Relaxed structures from a DFT study of C2H6 adsorbed on Al-terminated Ni2Al3(10-11)

They can include metastable forms and reference structures, such as a clean host or a free molecule. Learned potentials proposed many of the starting structures, and made any amorphous part.

A slab (Al60C2H6Ni30), relaxed in rev-vdW-DF2 with the first 50 atoms held:
98
Lattice="11.7163 0 0 -5.5533 10.3166 0 0 0 25" pbc="T T F"
Al 5.361 1.13 6
Al 1.908 3.193 6
Al -1.546 5.256 6
Al 6.716 7.32 6
Al 3.262 9.383 6
Al 2.685 0.572 6.107
Al 8.154 1.882 6.054
Al -0.769 2.635 6.107
Al 4.7 3.946 6.054
Al 7.493 4.698 6.107
Al 1.246 6.009 6.054
Al 4.039 6.762 6.107
Al -2.208 8.072 6.054
Al 0.585 8.825 6.107
Al 6.055 10.136 6.054
Ni 9.837 0.777 7.418
Ni 6.383 2.841 7.418
Ni 2.929 4.904 7.418
Ni -0.524 6.967 7.418
Ni -3.978 9.031 7.418
Ni 7.162 0.221 7.528
Ni 3.708 2.284 7.528
Ni 0.254 4.348 7.528
Ni -3.2 6.411 7.528
Ni 5.063 8.474 7.528
Al 2.598 0.427 8.839
Al -0.856 2.49 8.839
Al 7.407 4.553 8.839
Al 3.953 6.617 8.839
Al 0.499 8.68 8.839
Al 5.391 1.179 8.892
Al 8.184 1.932 8.946
Al 1.937 3.243 8.892
Al 4.73 3.995 8.946
Al -1.517 5.306 8.892
Al 1.276 6.059 8.946
Al 6.746 7.369 8.892
Al -2.178 8.122 8.946
Al 3.292 9.433 8.892
Al 6.085 10.185 8.946
Ni 7.074 0.074 10.257
Ni 3.62 2.138 10.257
Ni 0.166 4.201 10.257
Ni -3.287 6.264 10.257
Ni 4.975 8.328 10.257
Ni 0.945 1.582 10.366
Ni 9.207 3.645 10.366
Ni 5.753 5.708 10.366
Ni 2.299 7.771 10.366
Ni -1.155 9.835 10.366
Al 8.104 1.798 11.637
Al 4.65 3.86 11.642
Al 1.195 5.925 11.641
Al -2.257 7.987 11.641
Al 6.004 10.051 11.64
Al 2.612 0.45 11.717
Al -0.846 2.506 11.707
Al 7.42 4.576 11.716
Al 3.964 6.638 11.715
Al 0.512 8.701 11.716
Al 5.414 1.218 11.771
Al 1.959 3.282 11.771
Al -1.493 5.343 11.774
Al 6.769 7.408 11.769
Al 3.315 9.471 11.772
Ni 0.834 1.392 13.203
Ni 9.092 3.454 13.206
Ni 5.641 5.522 13.2
Ni 2.185 7.58 13.207
Ni -1.267 9.647 13.203
Ni 9.886 0.858 13.271
Ni 6.43 2.919 13.269
Ni 2.977 4.982 13.27
Ni -0.477 7.047 13.271
Ni -3.932 9.108 13.267
Al 7.976 1.585 14.404
Al -0.719 2.716 14.449
Al 4.538 3.671 14.421
Al 1.07 5.712 14.415
Al -2.375 7.794 14.419
Al 5.884 9.849 14.414
Al 2.718 0.625 14.478
Al 5.337 1.109 14.476
Al 1.907 3.161 14.476
Al 7.525 4.758 14.474
Al -1.573 5.238 14.48
Al 4.078 6.823 14.472
Al 6.704 7.293 14.474
Al 0.627 8.895 14.472
Al 3.252 9.354 14.478
H 10.749 1.472 17.113
H 8.204 1.426 17.257
H 8.81 3.101 17.352
C 8.806 2.126 17.864
C 10.221 1.599 18.074
H 10.218 0.618 18.573
H -0.894 2.288 18.684
H 8.274 2.255 18.819

A slab (Al60C2H6Ni30), relaxed in rev-vdW-DF2 with the first 50 atoms held:
98
Lattice="11.7163 0 0 -5.5533 10.3166 0 0 0 25" pbc="T T F"
Al 5.361 1.13 6
Al 1.908 3.193 6
Al -1.546 5.256 6
Al 6.716 7.32 6
Al 3.262 9.383 6
Al 2.685 0.572 6.107
Al 8.154 1.882 6.054
Al -0.769 2.635 6.107
Al 4.7 3.946 6.054
Al 7.493 4.698 6.107
Al 1.246 6.009 6.054
Al 4.039 6.762 6.107
Al -2.208 8.072 6.054
Al 0.585 8.825 6.107
Al 6.055 10.136 6.054
Ni 9.837 0.777 7.418
Ni 6.383 2.841 7.418
Ni 2.929 4.904 7.418
Ni -0.524 6.967 7.418
Ni -3.978 9.031 7.418
Ni 7.162 0.221 7.528
Ni 3.708 2.284 7.528
Ni 0.254 4.348 7.528
Ni -3.2 6.411 7.528
Ni 5.063 8.474 7.528
Al 2.598 0.427 8.839
Al -0.856 2.49 8.839
Al 7.407 4.553 8.839
Al 3.953 6.617 8.839
Al 0.499 8.68 8.839
Al 5.391 1.179 8.892
Al 8.184 1.932 8.946
Al 1.937 3.243 8.892
Al 4.73 3.995 8.946
Al -1.517 5.306 8.892
Al 1.276 6.059 8.946
Al 6.746 7.369 8.892
Al -2.178 8.122 8.946
Al 3.292 9.433 8.892
Al 6.085 10.185 8.946
Ni 7.074 0.074 10.257
Ni 3.62 2.138 10.257
Ni 0.166 4.201 10.257
Ni -3.287 6.264 10.257
Ni 4.975 8.328 10.257
Ni 0.945 1.582 10.366
Ni 9.207 3.645 10.366
Ni 5.753 5.708 10.366
Ni 2.299 7.771 10.366
Ni -1.155 9.835 10.366
Al 8.103 1.798 11.641
Al 4.651 3.86 11.641
Al 1.195 5.924 11.641
Al -2.258 7.989 11.636
Al 6.004 10.05 11.642
Al 2.612 0.449 11.716
Al -0.844 2.512 11.715
Al 7.42 4.574 11.716
Al 3.967 6.64 11.717
Al 0.508 8.696 11.708
Al 5.414 1.216 11.774
Al 1.961 3.282 11.769
Al -1.494 5.344 11.773
Al 6.769 7.407 11.771
Al 3.314 9.472 11.771
Ni 0.832 1.396 13.199
Ni 9.093 3.453 13.207
Ni 5.641 5.52 13.203
Ni 2.188 7.582 13.203
Ni -1.27 9.643 13.207
Ni 9.885 0.856 13.27
Ni 6.431 2.92 13.272
Ni 2.976 4.981 13.267
Ni -0.476 7.048 13.271
Ni -3.932 9.109 13.269
Al 7.977 1.585 14.415
Al 4.532 3.667 14.419
Al 1.077 5.723 14.415
Al -2.388 7.771 14.402
Al 0.635 8.905 14.45
Al 5.894 9.862 14.422
Al 2.717 0.633 14.473
Al 5.335 1.111 14.481
Al -0.731 2.695 14.473
Al 1.894 3.168 14.473
Al 7.535 4.77 14.472
Al -1.555 5.226 14.479
Al 4.071 6.814 14.478
Al 6.689 7.3 14.476
Al 3.263 9.351 14.476
H -1.779 8.988 17.073
H 0.243 7.432 17.151
H -2.266 7.335 17.538
C -1.673 8.21 17.85
C -0.208 7.846 18.07
H 0.387 8.723 18.362
H -2.135 8.61 18.765
H -0.097 7.084 18.856

A slab (Al60C2H6Ni30), relaxed in rev-vdW-DF2 with the first 50 atoms held:
98
Lattice="11.7163 0 0 -5.5533 10.3166 0 0 0 25" pbc="T T F"
Al 5.361 1.13 6
Al 1.908 3.193 6
Al -1.546 5.256 6
Al 6.716 7.32 6
Al 3.262 9.383 6
Al 2.685 0.572 6.107
Al 8.154 1.882 6.054
Al -0.769 2.635 6.107
Al 4.7 3.946 6.054
Al 7.493 4.698 6.107
Al 1.246 6.009 6.054
Al 4.039 6.762 6.107
Al -2.208 8.072 6.054
Al 0.585 8.825 6.107
Al 6.055 10.136 6.054
Ni 9.837 0.777 7.418
Ni 6.383 2.841 7.418
Ni 2.929 4.904 7.418
Ni -0.524 6.967 7.418
Ni -3.978 9.031 7.418
Ni 7.162 0.221 7.528
Ni 3.708 2.284 7.528
Ni 0.254 4.348 7.528
Ni -3.2 6.411 7.528
Ni 5.063 8.474 7.528
Al 2.598 0.427 8.839
Al -0.856 2.49 8.839
Al 7.407 4.553 8.839
Al 3.953 6.617 8.839
Al 0.499 8.68 8.839
Al 5.391 1.179 8.892
Al 8.184 1.932 8.946
Al 1.937 3.243 8.892
Al 4.73 3.995 8.946
Al -1.517 5.306 8.892
Al 1.276 6.059 8.946
Al 6.746 7.369 8.892
Al -2.178 8.122 8.946
Al 3.292 9.433 8.892
Al 6.085 10.185 8.946
Ni 7.074 0.074 10.257
Ni 3.62 2.138 10.257
Ni 0.166 4.201 10.257
Ni -3.287 6.264 10.257
Ni 4.975 8.328 10.257
Ni 0.945 1.582 10.366
Ni 9.207 3.645 10.366
Ni 5.753 5.708 10.366
Ni 2.299 7.771 10.366
Ni -1.155 9.835 10.366
Al 8.104 1.798 11.636
Al 4.65 3.86 11.64
Al 1.195 5.925 11.641
Al -2.257 7.987 11.641
Al 6.004 10.05 11.642
Al 2.612 0.448 11.716
Al -0.843 2.512 11.715
Al 7.417 4.57 11.708
Al 3.966 6.64 11.717
Al 0.511 8.701 11.716
Al 5.414 1.218 11.772
Al 1.96 3.282 11.769
Al -1.495 5.344 11.774
Al 6.77 7.407 11.771
Al 3.315 9.471 11.771
Ni 0.835 1.394 13.2
Ni 9.093 3.452 13.207
Ni 5.639 5.521 13.203
Ni 2.187 7.583 13.204
Ni -1.269 9.644 13.207
Ni 9.885 0.856 13.269
Ni 6.432 2.922 13.27
Ni 2.976 4.982 13.267
Ni -0.477 7.047 13.271
Ni -3.932 9.11 13.27
Al 7.974 1.581 14.402
Al 4.531 3.663 14.415
Al 1.079 5.726 14.418
Al -2.385 7.777 14.415
Al 5.89 9.863 14.422
Al 2.72 0.632 14.475
Al 5.339 1.109 14.478
Al -0.729 2.695 14.471
Al 1.894 3.168 14.475
Al 7.538 4.777 14.451
Al -1.553 5.226 14.48
Al 4.071 6.815 14.478
Al 6.689 7.304 14.476
Al 0.628 8.895 14.471
Al 3.258 9.351 14.476
H 8.537 2.305 16.915
H 6.127 2.931 17.483
H 7.171 4.371 17.491
C 8.216 2.51 17.954
C 6.982 3.405 17.989
H 8.028 1.537 18.43
H 9.074 2.979 18.458
H 6.677 3.626 19.023

A slab (Al60C2H6Ni30), relaxed in rev-vdW-DF2 with the first 50 atoms held:
98
Lattice="11.7163 0 0 -5.5533 10.3166 0 0 0 25" pbc="T T F"
Al 5.361 1.13 6
Al 1.908 3.193 6
Al -1.546 5.256 6
Al 6.716 7.32 6
Al 3.262 9.383 6
Al 2.685 0.572 6.107
Al 8.154 1.882 6.054
Al -0.769 2.635 6.107
Al 4.7 3.946 6.054
Al 7.493 4.698 6.107
Al 1.246 6.009 6.054
Al 4.039 6.762 6.107
Al -2.208 8.072 6.054
Al 0.585 8.825 6.107
Al 6.055 10.136 6.054
Ni 9.837 0.777 7.418
Ni 6.383 2.841 7.418
Ni 2.929 4.904 7.418
Ni -0.524 6.967 7.418
Ni -3.978 9.031 7.418
Ni 7.162 0.221 7.528
Ni 3.708 2.284 7.528
Ni 0.254 4.348 7.528
Ni -3.2 6.411 7.528
Ni 5.063 8.474 7.528
Al 2.598 0.427 8.839
Al -0.856 2.49 8.839
Al 7.407 4.553 8.839
Al 3.953 6.617 8.839
Al 0.499 8.68 8.839
Al 5.391 1.179 8.892
Al 8.184 1.932 8.946
Al 1.937 3.243 8.892
Al 4.73 3.995 8.946
Al -1.517 5.306 8.892
Al 1.276 6.059 8.946
Al 6.746 7.369 8.892
Al -2.178 8.122 8.946
Al 3.292 9.433 8.892
Al 6.085 10.185 8.946
Ni 7.074 0.074 10.257
Ni 3.62 2.138 10.257
Ni 0.166 4.201 10.257
Ni -3.287 6.264 10.257
Ni 4.975 8.328 10.257
Ni 0.945 1.582 10.366
Ni 9.207 3.645 10.366
Ni 5.753 5.708 10.366
Ni 2.299 7.771 10.366
Ni -1.155 9.835 10.366
Al 8.103 1.797 11.642
Al 4.651 3.861 11.636
Al 1.196 5.923 11.64
Al -2.26 7.988 11.641
Al 6.005 10.051 11.641
Al 2.61 0.448 11.716
Al -0.842 2.511 11.715
Al 7.42 4.576 11.716
Al 3.962 6.632 11.707
Al 0.513 8.704 11.717
Al 5.414 1.218 11.771
Al 1.96 3.281 11.773
Al -1.494 5.345 11.768
Al 6.767 7.407 11.775
Al 3.316 9.471 11.771
Ni 0.83 1.39 13.207
Ni 9.097 3.458 13.199
Ni 5.639 5.515 13.206
Ni 2.185 7.584 13.203
Ni -1.267 9.646 13.203
Ni 9.884 0.857 13.27
Ni 6.43 2.919 13.269
Ni 2.978 4.985 13.271
Ni -0.478 7.045 13.266
Ni -3.931 9.11 13.272
Al 7.99 1.612 14.422
Al 4.521 3.644 14.402
Al 1.075 5.724 14.414
Al 4.087 6.846 14.448
Al -2.373 7.792 14.419
Al 5.876 9.838 14.414
Al 2.728 0.642 14.472
Al 5.357 1.097 14.476
Al -0.734 2.698 14.473
Al 1.886 3.171 14.479
Al 7.532 4.755 14.473
Al -1.563 5.233 14.473
Al 6.713 7.287 14.482
Al 0.616 8.877 14.479
Al 3.232 9.369 14.476
H 5.25 4.734 17.018
H 2.921 5.776 17.141
H 4.051 3.554 17.613
C 4.552 4.508 17.844
C 3.545 5.637 18.04
H 4.047 6.595 18.243
H 5.167 4.35 18.742
H 2.864 5.428 18.878

A slab (Al60C2H6Ni30), relaxed in rev-vdW-DF2 with the first 50 atoms held:
98
Lattice="11.7163 0 0 -5.5533 10.3166 0 0 0 25" pbc="T T F"
Al 5.361 1.13 6
Al 1.908 3.193 6
Al -1.546 5.256 6
Al 6.716 7.32 6
Al 3.262 9.383 6
Al 2.685 0.572 6.107
Al 8.154 1.882 6.054
Al -0.769 2.635 6.107
Al 4.7 3.946 6.054
Al 7.493 4.698 6.107
Al 1.246 6.009 6.054
Al 4.039 6.762 6.107
Al -2.208 8.072 6.054
Al 0.585 8.825 6.107
Al 6.055 10.136 6.054
Ni 9.837 0.777 7.418
Ni 6.383 2.841 7.418
Ni 2.929 4.904 7.418
Ni -0.524 6.967 7.418
Ni -3.978 9.031 7.418
Ni 7.162 0.221 7.528
Ni 3.708 2.284 7.528
Ni 0.254 4.348 7.528
Ni -3.2 6.411 7.528
Ni 5.063 8.474 7.528
Al 2.598 0.427 8.839
Al -0.856 2.49 8.839
Al 7.407 4.553 8.839
Al 3.953 6.617 8.839
Al 0.499 8.68 8.839
Al 5.391 1.179 8.892
Al 8.184 1.932 8.946
Al 1.937 3.243 8.892
Al 4.73 3.995 8.946
Al -1.517 5.306 8.892
Al 1.276 6.059 8.946
Al 6.746 7.369 8.892
Al -2.178 8.122 8.946
Al 3.292 9.433 8.892
Al 6.085 10.185 8.946
Ni 7.074 0.074 10.257
Ni 3.62 2.138 10.257
Ni 0.166 4.201 10.257
Ni -3.287 6.264 10.257
Ni 4.975 8.328 10.257
Ni 0.945 1.582 10.366
Ni 9.207 3.645 10.366
Ni 5.753 5.708 10.366
Ni 2.299 7.771 10.366
Ni -1.155 9.835 10.366
Al 8.104 1.797 11.642
Al 4.649 3.861 11.641
Al 1.197 5.923 11.641
Al -2.259 7.987 11.64
Al 6.005 10.052 11.636
Al 2.608 0.443 11.709
Al -0.842 2.512 11.716
Al 7.419 4.575 11.715
Al 3.966 6.638 11.716
Al 0.513 8.703 11.717
Al 5.413 1.218 11.771
Al 1.961 3.28 11.774
Al -1.493 5.345 11.769
Al 6.769 7.408 11.772
Al 3.315 9.471 11.771
Ni 0.829 1.39 13.206
Ni 9.095 3.458 13.2
Ni 5.639 5.517 13.206
Ni 2.187 7.583 13.203
Ni -1.266 9.645 13.203
Ni 9.884 0.856 13.269
Ni 6.431 2.919 13.27
Ni 2.977 4.983 13.271
Ni -0.477 7.045 13.268
Ni -3.93 9.111 13.27
Al 7.991 1.606 14.421
Al 4.524 3.65 14.415
Al 1.078 5.73 14.419
Al -2.378 7.785 14.414
Al 5.876 9.837 14.403
Al 2.733 0.65 14.452
Al 5.36 1.098 14.476
Al -0.737 2.695 14.474
Al 1.882 3.174 14.48
Al 7.532 4.759 14.472
Al -1.559 5.23 14.475
Al 4.081 6.832 14.472
Al 6.706 7.29 14.476
Al 0.618 8.879 14.478
Al 3.237 9.362 14.476
H -3.118 9.609 17.124
H 6.048 9.638 17.215
H 0.542 0.971 17.381
C -5.057 10.296 17.858
C -3.664 9.715 18.078
H -3.711 8.717 18.538
H 2.496 0.044 18.729
H 11.664 0.093 18.805
